First-principles data

According to DFT-PBEsol, SnGeSi2O8 (P2/m, monoclinic) has a softest optical mode frequency at q = 0 (negative if unstable) of 151.3 cm-1.
According to PET-MAD-S 1.6 (machine-learned potential), CuH2 (P42/mnm, tetragonal) has an elastic stiffness constant C44 of 16.82 GPa, a Poisson's ratio from the Hill-averaged bulk and shear moduli of 0.354, a longitudinal sound velocity vl (polycrystalline) of 5.183 km/s, a polycrystalline transverse sound velocity of 2.465 km/s and a Debye temperature from elastic wave velocities of 430.5 K.
At the MACE-MPA-0 (machine-learned potential) level, AuO2 (I41/amd, tetragonal) shows a B0 of 108 GPa.
At the mBJ level, Mg2HfTiO6 (I4mm) (remark: doubtful) shows a me* of 1.73 m_e.